| Crystal | Space group | System | Functional | Remark | A_iso(¹⁷⁷Hf) [MHz] | ¹⁷⁷Hf dipolar HFC A_dip (A∥ = A_iso + 2A_dip) [MHz] |
|---|---|---|---|---|---|---|
| o-HfO₂ | Pca2₁ | silicon incorporated on the hafnium sublattice, charge +1, spin 1/2, about C1 symmetry, nucleus: Hf with 7 O at 2.04 to 2.32 Å, 3.54 Å from the atom with the most spin | r²SCAN on HSE06 geometries | the electron may be partly the host's own; the isotropic part lacks core polarization | -6.16 | 0.14 |